DFT results

We ran r²SCAN on a neutral Nb vacancy in Mg3Nb2O8 (Cmce) (Nb-rich) and found that its unrelaxed formation energy is 17.89 eV and its change of net moment is 1 μB.
When a random mixed crystal of (VxIn1−x)2O3 (x = 0.875) (C2/c, no. 15) is calculated with r²SCAN+U, the mean nearest neighbour distances (V–O) is 2.03 Å and the mean nearest neighbour distances (In–O) is 2.16 Å.
We ran r²SCAN on the F–F complex (FO–FO) in bixbyite scandium(III) oxide and found that its lowest energy found relative to the nearest pair (charge +2, 3.64 Å apart) is 0.01 eV, its lowest energy found relative to the nearest pair (charge +2, 3.99 Å apart) is 0.16 eV, its lowest energy found relative to the nearest pair (charge +2, 4.2 Å apart) is 0.15 eV, its lowest energy found relative to the nearest pair (charge +2, 4.24 Å apart) is 0.22 eV, its lowest energy found relative to the nearest pair (charge +2, 4.34 Å apart) is -0.05 eV and its lowest energy found relative to the nearest pair (charge +2, 4.48 Å apart) is -0.08 eV.
When a (110) slab of L12 Pt3In (outermost layer a half-occupied layer of PtIn, subsurface 2 Pt) is calculated with r²SCAN, the outer atoms move out from slab middle (Pt) is -0.24 Å and the outer atoms move out from slab middle (In) is -0.01 Å.
We ran r²SCAN+rVV10 on a (100) slab of orthorhombic Cs2DyCl5 (Pnma, no. 62) (outermost layer 2 Cl, subsurface Cs, Cl, Dy and Cs) and found that its surface energy is 0.22 J/m².
When a (110) slab of cubic LaPd3S4 (Pm-3n, no. 223) (outermost layer a half-occupied layer of Pd, subsurface PdS2) is calculated with r²SCAN, the work function is 5.31 eV.
When a self-trapped hole in ScPSe3S (P-1) is calculated with r²SCAN+rVV10, the trapping energy is 0.16 eV, the level above valence band is 0.65 eV and the distortion energy is 0.49 eV.
We ran r²SCAN on iridium dissolved at low concentration in orthorhombic BaRu2Ge2 (Fddd, no. 70) (remark: it replaces Ru) and found that its heat of solution at saturation is -0.14 eV and its change of volume is -0.2 Å³ per solute atom.
We ran r²SCAN on parsonsite (Pb2UO2(PO4)2) and found that its energy above hull is 0.0 meV/atom, its cohesive energy is 5.57 eV/atom, its density is 6.23 g/cm³ and its formation energy with spin-orbit coupling is -2.445 eV/atom. In experiments on Pb2UO2(PO4)2 (P-1), the density is 6.29 g/cm³ (anhydrous form of parsonsite).
When a (111) slab of orthorhombic Ni2FeO2(BO3) (Pbam, no. 55) (outermost layer FeO (out of FeO2B), subsurface O, OB (out of FeO2B) and Ni2O4, from the bulk band edges) is calculated with r²SCAN+U, the ionization energy is 5.66 eV.
When a vacancy on the Se sublattice (VSe) in rhombohedral ordered Mg0.5Cd0.5Se (R3m, no. 160) (Wyckoff site 3a, x = 0, y = 0, z = 0.88) is calculated with r²SCAN+rVV10 with HSE06 band edges, the transition level above valence band (+2/0) is 1.03 eV and the transition level below conduction band (+2/0) is 1.28 eV.
When P incorporated on the C sublattice (PC) in 10H-carborundum (P3m1, no. 156) (Wyckoff 1a (0, 0, 0.68), at the chemical potential limit that most favors the defect) is calculated with r²SCAN with HSE06 band edges, the formation energy with Fermi level in mid gap is 1.50 eV.
When Mg on Cu's site in CuNbS3 (Pnma) (in the growth that favours it most) is calculated with r²SCAN with HSE06 band edges, the formation energy with Fermi level in mid gap is 0.83 eV.
We ran r²SCAN with HSE06 band edges on Zr incorporated on the Dy sublattice (ZrDy) in rhombohedral RbDyO2 (R-3m, no. 166) (remark: further charges may be stable) and found that its emission width at 300 K (hole capture at charge 0) is 0.62 eV.
When the (100) surface of NaLi3Ge2 (Pnma) (ending in Na over Li) is calculated with r²SCAN, the work function is 1.72 eV.
We ran r²SCAN on a (111) slab of orthorhombic Sr3Tl5 (Cmcm, no. 63) (outermost layer Sr, subsurface Sr and 2 Tl) and found that its outer atoms move out from slab middle (Sr) is 0.05 Å.